Computed values

clean vicinal Si(001)-2×1 with rebonded SB steps, reaction NH3(g) → NH2* + H* (dissociative adsorption) at the two atoms of the upper terrace's last dimer (bare Si and bare Si), slab model with a 4.73 nm² lateral cell | rev-vdW-DF2//r2SCAN+rVV10 (remark: not checked against measurements; the steps were kept buckled, though a level form with spins is lower in some methods) | ΔE$_{ads}$ before reaction (negative if bound): -1.42 eV | energy of the product relative to the separated reactants: -1.98 eV
Al(111) clean surface, reaction Pt(MeCp)Me3 → Pt(MeCp)Me2* + Me* (dissociative adsorption), slab model with a 1.10 nm² lateral cell | RPBE//r2SCAN+rVV10 (remark: not checked against measurements) | ΔE$_{ads}$ before reaction (negative if bound): 0.50 eV | energy change from the separated reactants to the product, at the best site located: -0.24 eV
β-Si3N4(0001) with 6.0 NH2 and 6.0 NH per nm², reaction N-SiH2(NMe2)* + NH3 → N-SiH2(NH2)* + HNMe2 (co-reactant's ligand exchange; following N-H* + SiH2(NMe2)2 → N-SiH2(NMe2)* + HNMe2; the grafted Si is bonded to one NH of the surface), 1.50 nm² cell | HSE06-D3(BJ)//r2SCAN+rVV10 with a ωB97M-V cluster correction (remark: not checked against measurements) | pre-reaction adsorption energy (negative = energetically favorable): -0.27 eV | ΔE$_{rxn}$ (separated reactants → separated products): 0.12 eV | energy change on going from infinitely separated reactants to surface-bound products, before any desorb: -0.12 eV | desorption energy of the gas-phase product: 0.24 eV
Ge(111) whose top-layer Ge atoms each carry one H, etch step (*Ge)SiH2(OH) + H(g) → *Ge• + SiH3(OH)(g) (H• breaking the last Si-Ge back bond, from the Si side), periodic surface cell, 1.25 nm² in area | rev-vdW-DF2//r2SCAN+rVV10 (remark: not checked against measurements) | adsorption energy of the reactant in the initial state, negative when bound: -0.04 eV | ΔE$_{rxn}$ (separated reactants → separated products): -1.30 eV | E(adsorbed products) − E(separated reactants): -1.52 eV | product desorption energy: 0.22 eV
fluorinated monoclinic HfO2(-111), with 18.3 F per nm², ligand transfer F* + AlCl2(CH3) → Cl* + AlFCl(CH3), which hands Cl to a top Hf atom (originally bonded to 5 F and 3 O), 1.31 nm² cell | ωB97M-V//r2SCAN+rVV10 (remark: not checked against measurements; the starting site has a lower form; the surface is metastable, as it has a lower form) | adsorption energy of the reactant in the initial state, negative when bound: -1.44 eV | energy of the separated products relative to the separated reactants, in the most stable surface configuration found: 0.14 eV
clean (111) surface of bixbyite Y$_2$O$_3$, ligand transfer O* + MoF6 → O-MoF5* + F*, which hands F to a top Y atom (originally bonded to 5 O), periodic surface cell, 1.94 nm² in area | RPBE//r2SCAN+rVV10 (remark: not checked against measurements) | adsorption energy of the reactant in the initial state, negative when bound: -1.80 eV
amorphous SiO2 with 4.1 F per nm², etch step (*O)3SiF + CF2(g) → (*O)2SiF-CF2-*O (CF2 inserting into the Si-O back bond), at a site with one Si that starts bonded to F at 1.56, O at 1.61, O at 1.62 and O at 1.64 Å, whose 1.62 Å bond breaks, 1.45 nm² cell | HSE06-D3(BJ)//r2SCAN+rVV10 with a ωB97M-V cluster correction (remark: not checked against measurements; one patch of a glass that a learned potential made; one site of one small amorphous model; the surface is metastable, as it has a lower form) | energy of adsorption before reaction (negative = favourable): -0.27 eV | E(product) − E(separated reactants): -1.17 eV
bare InAs(110) facet, reaction Si2Cl6 → SiCl3* + SiCl3* (dissociative adsorption; SiCl3 = trichlorosilyl), slab model with a 1.57 nm² lateral cell | ωB97M-V//r2SCAN+rVV10 (remark: not checked against measurements) | ΔE$_{ads}$ before reaction (negative if bound): -1.00 eV | energy of the product relative to the separated reactants: -1.64 eV
HfF$_4$(100) facet, ligand transfer F* + Al(CH3)3 → CH3* + AlF(CH3)2, which hands CH3 to a top Hf atom (originally bonded to 6 F; already with 2 CH3 in place of as many F), periodic surface cell, 1.52 nm² in area | RPBE//r2SCAN+rVV10 (remark: not checked against measurements) | adsorption energy of the reactant in the initial state, negative when bound: 0.07 eV | energy of the separated products relative to the separated reactants, in the most stable surface configuration found: 1.29 eV
rutile TiO$_2$(110) after chlorination to a terminal Cl density of 2.6/nm² and a bridging Cl density of 2.6/nm², etch step *TiCl + HF(g) → *TiCl-F + H (on 1 O) (HF splitting its H-F bond), periodic surface cell, 1.15 nm² in area | r2SCAN+rVV10 (remark: not checked against measurements; includes the strain of a crowded layer; sensitive to the slab's thickness) | adsorption energy of the reactant in the initial state, negative when bound: -0.99 eV
α-Al$_2$O$_3$(0001), hydroxylated, 15.3 bridging OH groups/nm², reaction O-Al(OiPr)2* + H2O → O-Al(OH)(OiPr)* + iPrOH (co-reactant's ligand exchange; following O-H* + Al(OiPr)3 → O-Al(OiPr)2* + iPrOH; the grafted Al is bonded to one O and two OH of the surface), slab model with a 1.37 nm² lateral cell | r2SCAN+rVV10 (remark: not checked against measurements) | ΔE$_{ads}$ before reaction (negative if bound): -0.75 eV | ΔE$_{rxn}$ from the separated reactants to the separated products: 0.12 eV | energy of reaction from isolated reactants to isolated products, at the best site identified: 0.04 eV | reaction energy excluding product desorption (separated reactants to adsorbed products): -0.42 eV | desorption energy of the gaseous product: 0.54 eV
hydroxylated ZnO(0001) (wurtzite) with 5.6 μ-OH per nm², reaction O-H* + SnCl4 → O-SnCl3* + HCl (first ligand exchange), simulation box cross-sectional area: 1.08 nm2 | RPBE//r2SCAN+rVV10 (remark: not checked against measurements; other bonds change too; the polar slab has an unscreened field) | pre-reaction adsorption energy (negative = energetically favorable): -1.34 eV | ΔE$_{rxn}$ (separated reactants → separated products): -0.19 eV | energy change on going from infinitely separated reactants to surface-bound products, before any desorb: -0.23 eV | desorption energy of the gas-phase product: 0.04 eV